Calculated properties

| Compound | Symmetry | Case | Theory | Remark | Relative energy of the true interstitial configuration, referenced to the most stable configuration with the atom on a host site [eV] |
|---|---|---|---|---|---|
| Ni2 Si1 | Pnma, #62 | interstitial Ga (Ga_{i}) diffusion, axes b < a < c | optB86b-vdW on r2SCAN geometries | not checked against measurements | 0.89 |
| Ni1 Si1 | Pnma, #62 | interstitial Nb (Nb_{i}) diffusion, axes b < a < c | DFT-r2SCAN | not checked against measurements | 1.37 |
| Pd2 Si1 | P-62m, #189 | interstitial Pt (Pt_{i}) diffusion | optB86b-vdW on r2SCAN geometries | not checked against measurements | 0.06 |
| C1 W1 | P-6m2, #187 | interstitial Ta (Ta_{i}) diffusion | RPBE on r2SCAN geometries | not checked against measurements | 0.96 |